Calculated properties

- seventh transition state in the aqueous cleavage of the Si-N bond of Si(NH2)2(OH)-NHSiH3 (a cluster model of silicon nitride) by HF, 6 further explicit waters, etchant at 1 mol/L, associative path; at this point: Si-N breaks: ωB97M-V/SMD//B3LYP-D4 Si-N Wiberg bond order (bond to the leaving group) 0.16, intrinsic atomic orbital charge on the central Si 1.83 e, intrinsic atomic orbital charge on the leaving N -0.99 e
- the fourth intermediate in the aqueous cleavage of the Si-N bond of SiF3-NHSiF3 (a cluster model of silicon nitride) by HF2⁻, 3 further explicit waters, etchant at 1 mol/L, associative path; at this point: adduct: ωB97M-V/SMD//B3LYP-D4 (remark: a structure keeps a stray imaginary mode) Si-N Wiberg bond order (bond to the leaving group) 0.35, intrinsic atomic orbital charge on the central Si 1.99 e, intrinsic atomic orbital charge on the leaving N -1.00 e, Si-O Wiberg bond order (new bond) 0.51